ZrS2, atomically thin sheet, +3% biaxial strain in its plane; GGA-PBEsol; mean distance to the nearest neighbour 2.601 Å; height between the outermost atoms 3.082 Å; shortest distance from Zr to its first shell of neighbours 2.601 Å; longest distance from Zr to its first shell of neighbours 2.601 Å
BiSbSe3, atomically thin sheet, +2% uniaxial strain along a shortest lattice vector, other dimensions held; GGA-PBE; mean distance to the nearest neighbour 2.884 Å; height between the outermost atoms 6.902 Å; shortest distance from Bi to its first shell of neighbours 2.870 Å; longest distance from Bi to its first shell of neighbours 3.109 Å
trigonal GaB2N2As in P3m1, no. 156, on the lattice of GaB2N2P; GGA-PBEsol; mean distance to the nearest neighbour 1.737 Å; mean distance from the As site to its 4 nearest neighbours 1.949 Å
orthorhombic Ti2LaNaO6 in Cmmm, no. 65, on the lattice of NaLaHf2O6; GGA-PBE; mean distance to the nearest neighbour 2.200 Å; mean distance from the Ti site to its 6 nearest neighbours 2.048 Å
tetragonal Au2LiSb2 in I4/mmm, no. 139, at 2 GPa; GGA-PBE; mean distance to the nearest neighbour 2.920 Å
orthorhombic LiC in Immm, no. 71, +3% biaxial strain in the (010) plane, other dimensions held; GGA-PBEsol; mean distance to the nearest neighbour 1.731 Å; shortest distance from C to its first shell of neighbours 1.260 Å; longest distance from C to its first shell of neighbours 1.260 Å
orthorhombic FeInNP in Pmm2, no. 25, +3% biaxial strain in the (001) plane, other dimensions held; GGA-PBEsol; mean distance to the nearest neighbour 2.047 Å; shortest distance from Fe to its first shell of neighbours 1.884 Å; longest distance from Fe to its first shell of neighbours 1.884 Å
CaCu5-type Cu5Sr in P6/mmm, no. 191, -3% biaxial strain in the (0001) plane, other dimensions held; GGA-PBEsol; mean distance to the nearest neighbour 2.527 Å; shortest distance from Sr to its first shell of neighbours 2.902 Å; longest distance from Sr to its first shell of neighbours 3.197 Å